Simulation summary

Compound & Symmetry & Functional & Remark & Energy relative to the composition-weighted average of ScBiSe$_3$ and ScSbSe$_3$ in their R3m forms [meV/atom] \\
\hline
monoclinic Bi1 Sb1 Sc2 Se6 & Cm, #8 & HISS+SOC & doubtful: it includes the strain energy of another functional's geometry & -1.820 \\